Simulation summary

According to HSE06-D3(BJ)//r2SCAN+rVV10, the ligand transfer F* + AlH(CH3)2 → H* + AlF(CH3)2, which hands H to a top Al atom (originally bonded to 2 O and 2 F) on fluorinated α-Al2O3(0001) with 10.2 F/nm² (1.37 nm² surface cell) (remark: r2SCAN+rVV10 missed its lab check on barriers; a higher saddle may lie on the way; a lower path may exist; the saddle may be that of another motion; the starting site has a lower form) has a barrier height measured from the adsorbed state of 0.28 eV, a TS energy relative to separated reactants of -1.57 eV, a barrier for the reverse step, starting from the adsorbed products of 0.58 eV and an effective activation energy Ea,eff (largest uphill climb from any state to a later one, desorption included) of 1.92 eV. At the DFT-r2SCAN level, an O atom (bonded to 2 In and 1 Ga; to 3 In and 1 Ga without the defect; 3.72 Å from the defect) at an O vacancy (charge +2; the missing O was bonded to 3 In and 1 Ga; nearest metals In at 2.0 Å, In at 2.1 Å, Ga at 2.3 Å, In at 2.5 Å and Ga at 3.3 Å) in a-InGaO (In:Ga = 1:1) (remark: such values missed their lab check; a learned potential made the glass) shows a ¹⁷O NMR quadrupolar coupling parameter C_Q of 5.82 MHz and a ηQ of 0.33. According to G0W0@ωB97X-D3(BJ)//ωB97X-D3(BJ), gaseous Fe(dmbd)(CO)3 (name: tricarbonyl(2,3-dimethylbutadiene)iron) (remark: not checked against measurements) has an ionization energy of occupied level 13, counted from the highest, degenerate levels grouped of 14.9 eV, an ionization energy of occupied level 14, counted from the highest, degenerate levels grouped of 15.3 eV, an ionization energy of occupied level 15, counted from the highest, degenerate levels grouped of 15.6 eV, an ionization energy of occupied level 16, counted from the highest, degenerate levels grouped of 15.7 eV, an ionization energy of occupied level 17, counted from the highest, degenerate levels grouped of 15.8 eV and an ionization energy of occupied level 18, counted from the highest, degenerate levels grouped of 16.3 eV. At the transition-state theory with Eckart tunneling on PBE0-D3(BJ)//ωB97X-D3(BJ) level, the gas-phase oxidative addition Ru(acac)2(CO) + N2H4 → Ru(acac)2(NH2)2(CO) (acac: acetylacetonate) (remark: the same calculation in ωB97M-V missed its lab check on rates; spin-contaminated; may be far slower at low pressure; the pair may be trapped as a complex) shows a log10(k∞/cm³ molecule⁻¹ s⁻¹) at 100 °C of -30.6, a log10(k∞/cm³ molecule⁻¹ s⁻¹) at 200 °C of -27.1, a log10(k∞/cm³ molecule⁻¹ s⁻¹) at 300 °C of -24.8 and a log10(k∞/cm³ molecule⁻¹ s⁻¹) at 400 °C of -23.2. At the DFT-r2SCAN level, a La-for-Ni substitution (LaNi) in Ni3Si (Pm-3m) (remark: not checked against measurements) shows a heat of solution of lanthanum (references: bulk La and bulk Ni) of 4.46 eV. At the DFT-r2SCAN level, polar orthorhombic (Pca21) Hf0.5Zr0.5O2 (Hf16Zr16O64 SQS (one configuration), (101) film strained biaxially by +1%, collective polarization reversal with role reversal of polar and spacer layers) (remark: not checked against measurements; another path to the same state is lower) shows a barrier height for polarization switching of 60.8 meV per formula unit. At the DD-r2SCAN level, the Y–H complex (Y_Hf–H_i) in HfO2 (Pca2_1) (ground-state configuration in each charge state) (remark: not checked against measurements) shows a defect relaxation volume for q = 0 of 7.9 Å3, a dE_f/dε for biaxial strain in the (001) plane, tension positive, q = 0 of -151 meV/% and a ∂E_form/∂ε for [100] uniaxial loading with free lateral relaxation, tensile strain positive, charge 0 of -43 meV/%. According to optB88-vdW//rev-vdW-DF2, the surface reaction Ir(CH2CHCH2)3_ads → Ir(CH2CHCH2)2(CH2CHCH)_ads + H_ads on Ir(111) with 5.6 × 10¹⁴ cm⁻² of preadsorbed CO (surface cell area 1.61 nm²) (remark: the same calculation in rev-vdW-DF2 missed its lab check on clean surfaces' barriers; the barrier may be too high, as the path starts above the reactants' lowest state; any barrier to entering the layer is left out) has a transition-state energy relative to the gas-phase reactant of -0.50 eV. According to LC-ωPBE-D3(BJ)/SMD//B3LYP-D4, H3O⁺-assisted hydrolysis of Si(OH)F2–OSiH3 (a cluster mimicking SiO2) at the Si–O bond in water (no additional explicit H2O molecules, 1 mol/L etchant, associative route) (remark: this method missed its lab check; the change with temperature is unreliable; with so few waters the barrier may be far off) has a base-10 logarithm of the per-bond Eyring rate in s⁻¹ at 80 °C and an etchant concentration of 1 mol L⁻¹ of -2.7 and a base-10 logarithm of the per-bond Eyring rate in s⁻¹ at 160 °C and an etchant concentration of 1 mol L⁻¹ of -0.9. According to DFT-PBEsol, the band of the N-H stretch of weakly hydrogen-bonded NH bonded to two Si (the higher in wavenumber of 2 such; one mode per cell) at the reacting site before the step N-HfCl3* + NH3 → N-HfCl2(NH2)* + HCl (earlier: HfCl4 binds at N-H and loses Cl as HCl) on β-Si3N4(0001) with 6.0 NH2/nm² and 6.0 NH/nm² (cell area 1.5 nm²) (remark: such values missed their lab check in r2SCAN+rVV10) has a harmonic vibrational frequency of 3383 1/cm. According to r2SCAN+rVV10, acetic acid adsorbed on α-cristobalite SiO2(101) with 4.9 Si-H per nm² (coverage 0.61 per nm², intact) (remark: at best metastable, as a reacted form is lower in r2SCAN+rVV10) has an energy cost of deforming the surface to its adsorbed geometry of 0.04 eV, an E_def(adsorbate) of 0.01 eV, an interaction energy between the deformed adsorbate and the deformed surface of -0.46 eV and a dispersion component of the adsorption energy from the nonlocal correlation functional of -0.20 eV. At the LAK on r2SCAN geometries level, an O atom (bonded to 3 In; 2.91 Å from the defect) at interstitial H (charge +1; as a hydroxyl; nearest metals In at 2.5 Å, In at 2.7 Å, In at 2.9 Å, In at 3.2 Å and In at 3.3 Å) in a-InGaO (In:Ga = 3:1) (remark: such values missed their lab check; a learned potential made the glass) shows a ¹⁷O NMR quadrupolar coupling parameter C_Q of 4.18 MHz. At the PBEsol ΔSCF on r2SCAN geometries level, a Pt atom (bonded to 1 H at 1.76 Å and 9 Pt at 2.73 to 2.86 Å; bonded to the added H; 2.0 Å into the electrode from the electrode's outer plane) at interstitial H (3.8 Å into the electrode from the electrode's outer plane) in a stack of monoclinic HfO2(010) with platinum(111) top and bottom electrodes (remark: atoms' shifts narrowly missed their lab check; one small model of the interface; a lower structure may be missing) shows a Pt 4f XPS peak shift on the binding-energy scale, measured from the mean position inside the defect-free electrode of -0.01 eV, an initial-state term of the Pt 4f XPS chemical shift, measured from the mean peak position within the electrode of the model without the defect of -0.16 eV and a screening term of ΔBE(Pt 4f) vs. avg. BE inside the electrode without the defect of 0.15 eV. At the r2SCAN ΔSCF on r2SCAN+rVV10 geometries level, a surface Ge atom (bonded to H and 2 Ge, and to F of the adsorbate; 0.1 Å above the adsorbate-free surface's top heavy atom; one of 2 alike) beside reacted XeF2 (split into Xe (with no bond to the surface) and 2 × F (on Ge)) on (2×1)-reconstructed Ge(100) surface with each dimer atom capped by one H (adsorbate coverage of 0.78 per nm²) (remark: its lab check passed, but had no case like this; a 3p hole stands in for the 3d one; other products may be lower) shows a Ge 3d5/2 core-level binding energy (CLBE, from the surface's pre-adsorption vacuum level, aligned to one measured peak) of 34.53 eV, a germanium 3d5/2 core-electron binding energy shift (ΔCEBE) from the same level in the substrate of 0.87 eV, an initial-state term of ΔEB(Ge 3d5/2) relative to the substrate line of 0.33 eV and a final-state term of ΔEB(Ge 3d5/2) relative to the substrate peak of 0.54 eV. According to harmonic transition-state theory on RPBE//rev-vdW-DF2, the surface reaction Mo(N(CH3)2)4(ads) → Mo(CH3NCH2)(N(CH3)2)3(ads) + H(ads) on Mo(321) at a preadsorbed O coverage of 10.8 nm⁻² (surface cell area 1.67 nm²) (remark: the layer rearranges into a higher form than its reference, and a lower one may exist; may be too fast, as any rise to the separated fragments isn't counted) has a log₁₀ of the forward rate constant kf (s⁻¹) at 200 °C of 6.5, a log₁₀ of the forward rate constant kf (s⁻¹) at 300 °C of 7.6, a log₁₀ of the forward rate constant kf (s⁻¹) at 400 °C of 8.4 and a log10 γ (reaction probability per gas-phase collision with the surface, no blocking by the layer, 300 °C) of -17.0. At the PBEsol (partly with r2SCAN force constants) + T-matrix and Boltzmann transport level, a W-for-Zn substitution (WZn) in ZnInGaO4 (R3m) (ordered host, 1×10²⁰ defects per cm³ in charge state +4, excluding free-carrier scattering) (remark: the same calculation in r2SCAN missed its lab check on dopants that give free carriers; the defect's scattering is probably a little low; the real, disordered material conducts heat much less well) shows an average inverse relaxation time for phonon-defect scattering at 0.5 THz (force-constant change ΔK only) of 0.079 ns⁻¹, an average inverse relaxation time for phonon-defect scattering at 1 THz (force-constant change ΔK only) of 1.6 ns⁻¹ and an average inverse relaxation time for phonon-defect scattering at 2 THz (force-constant change ΔK only) of 100 ns⁻¹. At the DFT-r2SCAN level, an O atom (bonded to 3 Ga; 3.12 Å from the defect) at an O vacancy (charge 0; the missing O was bonded to 3 Ga; nearest metals Ga at 1.5 Å, Ga at 1.6 Å, Ga at 2.1 Å, Ga at 3.3 Å and Ga at 3.4 Å) in a-InGaO (In:Ga = 1:5) (remark: not checked against measurements; a learned potential made the glass; with the core hole its sign may differ) shows an O 1s binding energy shift without final-state effects, relative to the O average in the defect-free film of -0.03 eV and an O 1s binding energy shift without final-state effects, relative to the same atom in the absence of the defect of 0.03 eV. According to HSE06 ΔSCF on r2SCAN+rVV10 geometries, a B atom (in B2H6; bonded to 3 H, and to O of the surface) of reacted B2H6 (rearranged) on hydroxylated hexagonal La2O3(0001), with 10.0 OH per nm² (coverage 0.83 per nm²) (remark: its lab check passed, but had no case like this; one of several forms of this termination; the surface is metastable, as it has a lower form; other products may be lower; a little less sure, as it converged slowly) has a B 1s core-level binding energy (CLBE, from the surface's pre-adsorption vacuum level, aligned to one measured peak) of 193.62 eV. According to G0W0@ωB97X-D3(BJ)//ωB97X-D3(BJ), gaseous 4-ClC6H4NH2 (name: 4-chloroaniline) has an ionization energy of occupied level 13, counted from the highest, degenerate levels grouped of 17.5 eV, an ionization energy of occupied level 14, counted from the highest, degenerate levels grouped of 17.6 eV and an ionization energy of occupied level 15, counted from the highest, degenerate levels grouped of 19.5 eV. At the HSE06 ΔSCF on r2SCAN+rVV10 geometries level, a C atom (bonded to H and 2 C, and to Si of the surface) of intact adsorbed acetylacetone (enol) on bare (11-20) face of 4H-SiC (adsorbate coverage of 0.93 per nm²) (remark: not checked against measurements; at best metastable, as a reacted form is lower) shows a chemical shift ΔEb of the C 1s photoelectron line, taking C attached to H and 2 other C in gaseous acetylacetone as zero of -1.07 eV. According to r2SCAN on HSE06 geometries, the La–Sc complex (LaHf–ScHf) in ordered Hf0.5Zr0.5O2 (Pc) (polar orthorhombic phase, Hf and Zr in alternate (001) planes, charge -1, spin 1/2, about C1 symmetry, nucleus: O with 1 O at 2.08 Å, 1 Zr at 2.09 Å, 1 Sc at 2.10 Å and 1 La at 2.31 Å, with the most spin) (remark: this charge is never the stable one) has a ¹⁷O nuclear quadrupole coupling e²Qq/h of -8.26 MHz and a N↑ − N↓ in the atom's Voronoi cell of 0.499 electrons. According to ωB97M-V/C-PCM//B3LYP-D4, solution-phase (water) cleavage of Si-H in cluster SiH(CH3)2-H representing H-rich SiC or SiCO, by OH⁻ (microsolvated by 3 extra waters, 1 mol/L etchant, associative route) (remark: this method missed its lab check) has a largest free energy barrier at 25 °C measured from the reactants or any preceding minimum of 76.6 kJ mol⁻¹ and a base-10 logarithm of the per-bond Eyring rate in s⁻¹ at 25 °C and an etchant concentration of 1 mol L⁻¹ of -0.6. At the HSE06 on r2SCAN geometries level, an O atom (bonded to 1 In, 2 Ga and 1 Zn at 1.89 to 2.31 Å) in amorphous In-Ga-Zn-O (In:Ga:Zn = 1:1:4) (no defects, quench #5) (remark: such values missed their lab check; a learned potential made the glass; the sign means little, as η is near 1) shows a ¹⁷O NMR quadrupolar coupling parameter C_Q of 1.66 MHz. At the DFT-PBEsol level, polar orthorhombic Hf0.5Zr0.5O2 (space group Pca2_1) with 6.25% of the cations replaced by Al and 3.12% by W (cell relaxed to zero stress, single Zr15Hf14Al2WO64 SQS, all units switched together via the tetragonal structure) (remark: the same calculation in r2SCAN+rVV10 missed its lab check; the tetragonal structure is distorted; real films switch at far lower fields) shows an intrinsic coercive field from the maximum slope of the switching path, forward of 7.3 MV/cm and a backward-switching intrinsic Ec, from the steepest gradient of the energy–polarization path of 9.6 MV/cm.